Simulation summary

Within r2SCAN+rVV10, BaTaO2N (P4/mmm) is found to have an average volume per atom of 14 Å³ per atom.